La4Zr3O12 (space group P1), Hf substitutional on La, 1a site, fractional coordinates 0.56, 0.09, 0.26, growth limit where the defect forms most readily by r²SCAN with HSE06 band edges → midgap formation energy -0.97 eV
Hf3O3N2 (space group Cm), Al substitutional on Hf, 2a site, fractional coordinates 0.73, 0, 0.88, growth limit where the defect forms most readily by r²SCAN with HSE06 band edges → midgap formation energy 1.80 eV